| crystal | space group | system | theory | remark | result |
|---|---|---|---|---|---|
| AgCu₇ | P2/m | - | PBEsol | - | DOS within ~0.4 eV of EF 0.293 states/eV per atom |
| La₈PtAu₂ | C2/m | - | HSE12s | - | DOS within ~0.4 eV of EF 0.814 states/eV per atom |
| Fe2O3 | R-3c | W substituting for Fe, 1 in 16 | optB86b-vdW+U | - | DOS within ~0.4 eV of EF 0.084 states/eV per atom; spin polarization ratio near the Fermi energy -97.47 %; net spin magnetization integrated over the cell 72 μ_B; max. atomic spin moment ms 4.452 μ_B |
| PtAgBi₆ | R3̄ | Cd replacing Ag, 1 in 4 | vdW-DF3-opt1 | doubtful | DOS within ~0.4 eV of EF 0.503 states/eV per atom |
| Zr₆SnBi₂ | P31m | neutral Zr vacancy (4-fold site), 27-atom cell | r²SCAN+SOC | - | DOS within ~0.4 eV of EF 0.624 states/eV per atom |
| Heusler MnPd₂In | - | Mg replacing Mn, 1 in 8 | r2SCAN | - | DOS within ~0.4 eV of EF 0.410 states/eV per atom; spin polarization ratio near the Fermi energy -14.55 %; net spin magnetization integrated over the cell 31.08 μ_B; max. atomic spin moment ms 4.315 μ_B |
| Ag₁₁CuSn₃Sb | Pmm2 | Li replacing Ag (site 6 of 6), 1 in 22 | HSE06 | - | DOS within ~0.4 eV of EF 0.228 states/eV per atom |
| Rh₂Pd | P3̄m1 | Zn replacing Pd, 1 in 9 | r2SCAN | - | DOS within ~0.4 eV of EF 1.417 states/eV per atom |
| ScCu₅ | F4̄3m | Mg replacing Sc, 25% Mg | LDA | - | DOS within ~0.4 eV of EF 0.477 states/eV per atom |
| Zr₅V₂C₂N₅ | P1 | neutral N vacancy (site 2 of 5), 28-atom cell | r2SCAN | doubtful: the cells may differ in a second way, such as a distortion that only some of them made, so their differences needn't come from the stated change | DOS within ~0.4 eV of EF 0.376 states/eV per atom |
| Hf₆GaBi₂ | P6̄2m | neutral Hf vacancy (11-fold site), 27-atom cell | HSE06 | - | DOS within ~0.4 eV of EF 0.385 states/eV per atom |
| NbAl₂Co | Fmmm | - | r2SCAN | - | DOS within ~0.4 eV of EF 0.549 states/eV per atom; spin polarization ratio near the Fermi energy -48.05 %; max. atomic spin moment ms 2.153 μ_B; energy relative to the composition-weighted average of NbAl₃ and NbCo₃ in their I4/mmm forms 152.3 meV per atom |
| Mg₄Ag₃In | P4/mmm | neutral Ag vacancy (site 2 of 3), 64-atom cell | PBEsol | - | DOS within ~0.4 eV of EF 0.283 states/eV per atom |
| Li₂CuAs | P3̄m1 | Cd replacing Li, 1 in 36 | r²SCAN+SOC | - | DOS within ~0.4 eV of EF 0.068 states/eV per atom |
| Zr6PdSn2 | P31m | Sb substituting for Sn, 1 in 6 | HSE06 | - | DOS within ~0.4 eV of EF 0.663 states/eV per atom |
| ordered NbWSe₀.₅Te₃.₅ | P3m1 | - | LDA | - | DOS within ~0.4 eV of EF 0.505 states/eV per atom |
| tetragonal molybdenum digermanide | - | Cd replacing Ge, 25% Cd | PBEsol | - | DOS within ~0.4 eV of EF 0.567 states/eV per atom |
| BiSbAs₂ | Pm | Ge replacing As (next to 2 Bi and 4 Sb), 1 in 16 | PBEsol | - | DOS within ~0.4 eV of EF 0.221 states/eV per atom |
| AgCu₆ | I4/mmm | - | HSE06 | - | DOS within ~0.4 eV of EF 0.231 states/eV per atom |
| MgSc₂Ni | P4/mmm | Ag replacing Mg, 1 in 8 | r2SCAN | - | DOS within ~0.4 eV of EF 0.714 states/eV per atom |
| Sr₃Sn₅ | Cmcm | In replacing Sn (11-fold site), 1 in 20 | r2SCAN | - | DOS within ~0.4 eV of EF 0.391 states/eV per atom |
| ZnCrNiO4 | Imma | N substituting for O (next to 1 Cr, 2 Ni and 1 Zn), 1 in 16 | r²SCAN+rVV10 | - | DOS within ~0.4 eV of EF 0.319 states/eV per atom; spin polarization ratio near the Fermi energy 99.24 %; net spin magnetization integrated over the cell 15 μ_B; max. atomic spin moment ms 2.345 μ_B |
| Hf₂Sb | I4/mmm | Cd replacing Sb, 1 in 16 | HSE12s | - | DOS within ~0.4 eV of EF 0.581 states/eV per atom |
| Ruddlesden-Popper Sr₃Fe₂O₆ | - | - | MS-PBEl | not the ground state | DOS within ~0.4 eV of EF 0.207 states/eV per atom; spin polarization ratio near the Fermi energy -56.90 %; max. atomic spin moment ms 3.800 μ_B |